| Crystal | Symmetry | Case | Functional | Remark | Result |
|---|---|---|---|---|---|
| Ta$_3$Ge$_5$As | C2, #5 | - | r2SCAN | - | polycrystalline longitudinal elastic wave velocity v$_l$ 5.256 km/s; transverse sound velocity v$_t$ of the polycrystalline aggregate 3.167 km/s; Debye temperature from elastic constants 412.7 K |
| Pd3Pt5B4 | Cm | - | LDA | - | DOS within ~0.4 eV of E$_F$ 0.272 states/eV per atom |
| InGaPAs | R3m | - | WC | doubtful: it includes the strain energy of another functional's geometry | E$_f$ -0.24 eV atom⁻¹ |
| Bi$_2$S$_3$ | C2/m, #12 | - | LDA | - | lowest optical phonon frequency at Γ (imaginary shown as negative) 47.53 cm⁻¹ |
| MgPt2Al | P4/mmm | - | BEEF-vdW | - | E$_f$ -0.91 eV atom⁻¹ |
| Cu$_2$S | C2/m, #12 | - | rVV10 | doubtful | unit-cell parameter c 6.636 Å |
| InBi | P4/nmm, #129 | +2.4% biaxial strain in the (001) plane, other dimensions held | HSE06 | - | Fermi-surface average of v$_F$ 6.940 10⁵ m/s; E(ε) − E(0) 10.07 meV per atom; average of the two in-plane principal stresses (tension taken as positive) 2.136 GPa |
| TaAg3 | P-6m2 | - | LDA | doubtful: it includes the strain energy of another functional's geometry | E$_f$ 0.17 eV atom⁻¹ |